According to r2SCAN, the (100) surface plane of theta-Al2O3 has an ionization potential of 7.11 eV.